Simulation summary

formula & symmetry & functional & result \\
\hline
monoclinic Tl2Pt3Sb2O12 & No. 12 & r²SCAN+rVV10 & enthalpy of formation -1.0 eV per atom \\
LaAs3O6 & P4332 & hybrid DFT (HSE06) & volume per atom 17 A^3/atom \\
rhombohedral HgBe3F6 & No. 160 & r²SCAN+rVV10 & volume per atom 17 A^3/atom \\
LuAgMgTe3 & P63mc & hybrid DFT (HSE06) & computed direct gap E_g^dir 2.64 eV \\